Formula  Space group  Method  Maximum thickness-shear electromechanical coupling coefficient k² [%]  Maximum effective transverse piezoelectric coefficient e31,f [C/m2]  Highest piezoelectric harvester figure of merit [GPa]
NiGeTaO6  P42nm, tetragonal  r2SCAN+U and HSE06  1.3  0.51  1.6